DFT results

Ca3RhGa3Ge2 (space group No. 189), neutral antisite germanium on the gallium sublattice (GeGa), 27-atom cell, chemical potentials of the pure elements by PET-OMAD-S (machine-learned potential) -> defect formation energy -0.06 eV
MgLa2Cu3Zn4 (space group P-4m2), neutral Zn vacancy (site 2 of 3), 40-atom cell, from the pure elements by SevenNet-l3i5 (machine-learned potential) -> defect formation energy 1.21 eV
Ti3SiO8 (space group Cm), neutral Ti interstitial, 36-atom cell by r²SCAN -> largest shift of a host atom 0.569 Å
Ni3CN (space group No. 63) by PBEsol+DMFT -> largest lasting moment of a d shell in the paramagnet 0.061 μB, largest instantaneous moment of a d shell 1.141 μB, mass enhancement of the quasiparticles 1.263
Hf2MoIn (space group No. 123) by r²SCAN -> lattice constant a 3.447 Å, lattice constant c 6.699 Å, density 11.85 g/cm³, mean distance to the nearest neighbour 2.911 Å, shortest distance between two atoms 2.862 Å
Ag2S2O7 (space group No. 2), silver-site gold (AuAg) (5-fold site), sublattice concentration 1/8 by AM05 -> computed widest gap near the Fermi level 2.097 eV, computed gap between filled and empty levels 2.097 eV
CsAuTeSe2(001) surface (space group No. 15), film 10.9 angstroms in thickness by HSE06 -> electron affinity 3.10 eV
CdHg3Se2Te2(11-20) surface (space group No. 160), film 8.9 angstroms in thickness by HSE06 (remark: doubtful: it includes the strain energy of another functional's geometry) -> surface energy 0.14 J/m²
LiCuGa2Se4 (space group No. 121) by PBEsol -> volume 21.9 Å³ per atom
AuAlS2 (space group No. 72) by HSE06+D3 -> lattice constant a 6.346 Å, lattice constant b 9.170 Å, lattice constant c 6.024 Å, density 5.458 g/cm³, mean distance to the nearest neighbour 2.288 Å, mean distance from Al to its 4 nearest neighbours 2.274 Å
Ti3Sn (space group No. 221), tin-site hafnium (HfSn), sublattice concentration 1/8 by r2SCAN+SOC -> substitution energy 1.51 eV
InAu2SnBi(010) surface (space group No. 12), film 8.9 angstroms in thickness by SOGGA -> work function 4.22 eV
MgNiO2 (space group Pmmm), Fe substituting for Ni, 1 in 8 by r²SCAN -> net spin moment of the cell 2 μB, largest spin moment on one atom 3.411 μB
CrB-type MnB(001) surface, film 17.6 angstroms in thickness by r²SCAN -> surface energy 2.89 J/m²
MoWPt2 (space group C2/m) by BLYP (remark: doubtful: it includes the strain energy of another functional's geometry) -> energy of mixing from MoPt and WPt in the Pmma structure -2.075 meV/atom
Ti5Rh3 (space group No. 193), titanium-site molybdenum (MoTi) (8-fold site), sublattice concentration 1/20 by HSE06 -> density of states within about 0.4 eV of the Fermi level 0.749 states/eV per atom